Simulation summary

r2SCAN+SOC predicts that Y4SiSe3 (space group I4/mmm) (remark: doubtful: it includes the strain energy of another functional's geometry) has an enthalpy of formation of -1.85 eV atom⁻¹. MACE-MPA-0 (machine-learned potential) predicts that CrPt3 (space group P63/mmc) has an enthalpy of formation of -0.21 eV atom⁻¹. MACE-MPA-0 (machine-learned potential) predicts that Sn2GeZnO4 (space group Pm) (remark: doubtful: it includes the strain energy of another functional's geometry) has an enthalpy of formation of -1.30 eV atom⁻¹. r2SCAN+D3(BJ) gives MgTe (space group R-3m) an enthalpy of formation of -0.97 eV atom⁻¹. When MgTe (wurtzite (B4), P63mc) is measured, the formation enthalpy is -208 kJ/mol (298 K). PBEsol predicts that YSc3Ge8 (space group C222) has an enthalpy of formation of -0.45 eV atom⁻¹. LDA gives a free-standing 2D crystal of AlOCl (space group Pca21) (1 monolayer) (remark: doubtful: it includes the strain energy of another functional's geometry) an enthalpy of formation of -2.58 eV atom⁻¹. PBEsol predicts that Hf5Si4 (space group P41212) has an enthalpy of formation of -0.87 eV atom⁻¹. HSE06 predicts that TaNb3As4Se4 (space group C2) has an enthalpy of formation of -0.71 eV atom⁻¹. optB88-vdW gives Nb2Co3Al (space group P63/mmc) (remark: doubtful: it includes the strain energy of another functional's geometry) an enthalpy of formation of -0.31 eV atom⁻¹. OFR2 predicts that BaGeP2 (space group I-42d) (remark: doubtful: it includes the strain energy of another functional's geometry) has an enthalpy of formation of -0.66 eV atom⁻¹. PBEsol predicts that Hg3ZnS4 (space group Cm) has an enthalpy of formation of -0.34 eV atom⁻¹. SCAN gives CaO2 (space group Pna21) (remark: doubtful: it includes the strain energy of another functional's geometry) an enthalpy of formation of -2.24 eV atom⁻¹. Measurements on CaO2 (I4/mmm) find a formation enthalpy of -157.5 kcal/mol. PET-OMAD-S (machine-learned potential) predicts that a sheet of Sb4Se3Te3 (space group Cm) (1 layer) (remark: doubtful: it includes the strain energy of another functional's geometry) has an enthalpy of formation of -0.18 eV atom⁻¹. PBEsol gives K3Na3Nb8P5O35 (space group R32) an enthalpy of formation of -2.58 eV atom⁻¹. PBEsol gives In3GaAl8As12 (space group Cm) an enthalpy of formation of -0.36 eV atom⁻¹. r2SCAN+SOC predicts that Ti2Mo2Rh (space group I4/mmm) (remark: doubtful: it includes the strain energy of another functional's geometry) has an enthalpy of formation of -0.51 eV atom⁻¹. r²SCAN gives Zr3PtPd2Al3 (space group P-62m) an enthalpy of formation of -0.91 eV atom⁻¹. LDA predicts that SnPb3Se4 (space group C2/m) (remark: doubtful: it includes the strain energy of another functional's geometry) has an enthalpy of formation of -0.30 eV atom⁻¹. LDA predicts that NiPdCu4Zn6 (space group I4/mmm) has an enthalpy of formation of -0.22 eV atom⁻¹. PET-OMat-S (machine-learned potential) predicts that Ru4Co9Cu (space group P3m1) has an enthalpy of formation of 0.13 eV atom⁻¹. HSE06 gives Zr4PtSi (space group P4/mcc) (remark: doubtful: it includes the strain energy of another functional's geometry) an enthalpy of formation of -0.83 eV atom⁻¹. HSE06 gives CaZnSn (space group F-43m) (remark: doubtful: it includes the strain energy of another functional's geometry) an enthalpy of formation of -0.46 eV atom⁻¹. MS0 gives CaCu4Sb2 (space group P42/mnm) (remark: doubtful: it includes the strain energy of another functional's geometry) an enthalpy of formation of -0.25 eV atom⁻¹. PBEsol gives Cu4ICl3 (space group P-43m) an enthalpy of formation of -0.36 eV atom⁻¹. rVV10 predicts that ReI3 (space group P21/m) has an enthalpy of formation of -0.40 eV atom⁻¹. In the lab, ReI3 (phase not stated) shows a formation enthalpy of -10 kJ/mol (single crystal, 298 K). r2SCAN+D3(BJ) predicts that Ca2Ti2S3O3 (space group Fmm2) (remark: doubtful: it includes the strain energy of another functional's geometry) has an enthalpy of formation of -2.63 eV atom⁻¹. PBEsol predicts that In8Ga4Sb5P7 (space group C2) has an enthalpy of formation of -0.14 eV atom⁻¹. BEEF-vdW predicts that BaPbTaNbO6 (space group I4/mmm) (remark: doubtful: it includes the strain energy of another functional's geometry) has an enthalpy of formation of -2.50 eV atom⁻¹. HSE06 gives Zr2TaSi2 (space group P4/mbm) an enthalpy of formation of -0.95 eV atom⁻¹. HSE06 gives Mg8Ag2In (space group Imm2) (remark: doubtful: it includes the strain energy of another functional's geometry) an enthalpy of formation of -0.10 eV atom⁻¹. HSE06 gives Ti4SnTe8 (space group F-43m) (remark: doubtful: it includes the strain energy of another functional's geometry) an enthalpy of formation of -0.71 eV atom⁻¹. r²SCAN predicts that Pd7AuAl8 (space group Cm) has an enthalpy of formation of -0.70 eV atom⁻¹.